r2SCAN meta-GGA run on AlNiCu2 [Pmm2], constrained to the IrNiCu2 lattice finished: density of states within about 0.2 eV of the Fermi level = 0.415 states/eV per atom, mean Fermi velocity = 5.834 10⁵ m/s, Drude plasma energy (mean over directions) = 6.362 eV, resistivity times mean free path, ρλ (mean over directions) = 8.711 10⁻¹⁶ Ω m²
HSE06 hybrid DFT run on Co3NiRu4 [Im-3m], constrained to the Co3NiMn4 lattice finished: density of states within about 0.2 eV of the Fermi level = 0.365 states/eV per atom, spin polarisation near the Fermi level = -62.50 %, largest spin moment on one atom = 2.370 μB
DFT-LDA run on In2NAs [P3m1], (10-10) plane strained biaxially by -3% finished: density of states within about 0.2 eV of the Fermi level = 0.148 states/eV per atom, energy relative to the unstrained cell = 15.05 meV/atom, mean in-plane stress, positive in tension = -3.803 GPa
r2SCAN meta-GGA run on MoIr7 [Fm-3m] finished: density of states within about 0.2 eV of the Fermi level = 0.772 states/eV per atom
SOGGA run on Ni8Sn [I4/mmm] finished: density of states within about 0.2 eV of the Fermi level = 1.442 states/eV per atom, spin polarisation near the Fermi level = -52.89 %, largest spin moment on one atom = 0.354 μB
r2SCAN meta-GGA run on Sr2AgAl [P4/mmm] (remark: doubtful) finished: density of states within about 0.2 eV of the Fermi level = 0.716 states/eV per atom
HSEsol run on AgAl3 [Pmmm], constrained to the NiAl3 lattice finished: density of states within about 0.2 eV of the Fermi level = 0.252 states/eV per atom, mean Fermi velocity = 13.60 10⁵ m/s
HSE06 hybrid DFT run on LaCuSi [P63/mmc], constrained to the LaZnSi lattice finished: density of states within about 0.2 eV of the Fermi level = 0.441 states/eV per atom
HSE06 hybrid DFT run on Au3Si [Pmm2] finished: density of states within about 0.2 eV of the Fermi level = 0.247 states/eV per atom, mean Fermi velocity = 11.21 10⁵ m/s
DFT (PBEsol) run on ZrSi2 [P6422] finished: density of states within about 0.2 eV of the Fermi level = 0.439 states/eV per atom
DFT-LDA run on NaBVO4 [I-4] finished: density of states within about 0.2 eV of the Fermi level = 0.512 states/eV per atom, spin polarisation near the Fermi level = 100 %, largest spin moment on one atom = 0.907 μB
DFT (PBEsol) run on TaW3Mo4 [Pmmm], (100) plane strained biaxially by +0.75% finished: density of states within about 0.2 eV of the Fermi level = 0.541 states/eV per atom, mean in-plane stress, positive in tension = 4.183 GPa
DFT (PBEsol) run on NbNiCo4 [F-43m] finished: density of states within about 0.2 eV of the Fermi level = 1.730 states/eV per atom, spin polarisation near the Fermi level = -66.59 %, shear modulus (Hill average) = 96.32 GPa, Young's modulus (Hill average) = 253.2 GPa, elastic constant C11 = 350.5 GPa, elastic constant C12 = 165.8 GPa
rev-vdW-DF2 run on VSnS3Se [Pm] finished: density of states within about 0.2 eV of the Fermi level = 0.513 states/eV per atom, spin polarisation near the Fermi level = 64.60 %, largest spin moment on one atom = 0.891 μB
DFT (PBEsol) run on Cu2HgSnSTe3 [Cm] finished: density of states within about 0.2 eV of the Fermi level = 0.087 states/eV per atom, shear modulus (Hill average) = 20.26 GPa, Young's modulus (Hill average) = 54.21 GPa, Poisson's ratio (Hill average) = 0.338, longitudinal speed of sound in a polycrystal = 3.540 km/s, transverse speed of sound in a polycrystal = 1.752 km/s
DFT (PBEsol) run on CuAgMnSnSe4 [I-4], constrained to the CuAgHgSnSe4 lattice finished: density of states within about 0.2 eV of the Fermi level = 0.192 states/eV per atom, spin polarisation near the Fermi level = 13.36 %, largest spin moment on one atom = 4.170 μB
WC run on CoPdZn2N [P4/mmm] finished: density of states within about 0.2 eV of the Fermi level = 0.550 states/eV per atom
optB86b-vdW run on In4GaNSb4 [R3m] finished: density of states within about 0.2 eV of the Fermi level = 0.204 states/eV per atom
r2SCAN meta-GGA run on ZrTi2AgN [P4/mmm], uniaxial [110] strain of +1% finished: density of states within about 0.2 eV of the Fermi level = 0.789 states/eV per atom, energy relative to the unstrained cell = 1.063 meV/atom, uniaxial stress, positive in tension = 2.319 GPa
rSCAN run on Ta2NbC3 [Immm] finished: density of states within about 0.2 eV of the Fermi level = 0.301 states/eV per atom
r²SCAN-L run on SrLaAgSn [F-43m] finished: density of states within about 0.2 eV of the Fermi level = 0.473 states/eV per atom, mean Fermi velocity = 3.258 10⁵ m/s
WC run on TiCrRu5Ir [Amm2], 12 GPa finished: density of states within about 0.2 eV of the Fermi level = 0.995 states/eV per atom
HSE06 hybrid DFT run on Re3Si4 [I4/mmm] finished: density of states within about 0.2 eV of the Fermi level = 0.320 states/eV per atom
vdW-DF3-opt2 run on VPd [Pmma] finished: density of states within about 0.2 eV of the Fermi level = 1.222 states/eV per atom, mean Fermi velocity = 2.845 10⁵ m/s
DFT (PBEsol) run on LaFe2In2B [P4/mmm] finished: density of states within about 0.2 eV of the Fermi level = 0.721 states/eV per atom, shear modulus (Hill average) = 84.68 GPa, Young's modulus (Hill average) = 207.2 GPa, elastic constant C11 = 266.6 GPa, elastic constant C12 = 66.01 GPa, elastic constant C13 = 71.66 GPa
HSE06 hybrid DFT run on TiTaCN [R-3m] finished: density of states within about 0.2 eV of the Fermi level = 0.273 states/eV per atom
r2SCAN meta-GGA run on Ru2CoAl4 [R-3m], uniaxial [11-20] strain of -2% finished: density of states within about 0.2 eV of the Fermi level = 0.493 states/eV per atom, energy relative to the unstrained cell = 3.556 meV/atom, uniaxial stress, positive in tension = -3.940 GPa
optB88-vdW run on CsRbHg2Bi2 [P4mm] finished: density of states within about 0.2 eV of the Fermi level = 0.410 states/eV per atom
r2SCAN meta-GGA run on BaFe2PAs [I4mm], uniaxial [100] strain of +1.5% finished: density of states within about 0.2 eV of the Fermi level = 0.548 states/eV per atom, energy relative to the unstrained cell = 1.933 meV/atom, uniaxial stress, positive in tension = 2.207 GPa
HSE06 hybrid DFT run on LaNi2Ge2 [I4/mmm] finished: density of states within about 0.2 eV of the Fermi level = 0.521 states/eV per atom
r²SCAN+rVV10 run on Fe2Co3Ge [P-3m1], -1% uniaxial strain along [0001] finished: density of states within about 0.2 eV of the Fermi level = 0.241 states/eV per atom, spin polarisation near the Fermi level = 21.65 %, largest spin moment on one atom = 3.138 μB, energy relative to the unstrained cell = 1.374 meV/atom, uniaxial stress, positive in tension = -3.751 GPa
LAK run on Nb3Sn [Pm-3n], on the lattice of Mo3Sn finished: density of states within about 0.2 eV of the Fermi level = 1.305 states/eV per atom